First-principles data

Within HSE06@PBE, Al2GaP2As (P3m1) is found to have a calculated lowest direct bandgap of 2.534 eV.
Within r2SCAN, the neutral V_Ni defect in ε-FeSi-type nickel monosilicide (supercell of 32 atoms, under silicon-rich conditions) (remark: doubtful: it includes the strain energy of another functional's geometry) is found to have a defect formation energy of 0.34 eV.
S substituting for N (site 3 of 8) in Ge3Si3N8 (Pm) (1 in 16) was studied in LDA, where its unit cell dimension a equals 7.900 Å, its lattice parameter b equals 2.973 Å, its c-axis length equals 7.662 Å, its average distance from the impurity site to the 3 nearest atoms equals 2.322 Å and its volume change per atom equals 0.548 %.
The neutral V_C defect in ScTaInC (P-6m2) (supercell size: 32 atoms, reference: pure elements) was studied in PET-OMat-S (machine-learned potential), where its defect formation energy equals 2.91 eV.